{"formula": "HfI4* + SiH3* → HfI3* + SiH3I* on Si-terminated HfSi(210), indexed in the b < c < a setting", "xc": "rev-vdW-DF2", "remark": "this method missed its lab check", "activation energy E_a (reference: reactants adsorbed separately) [eV]": 0.61}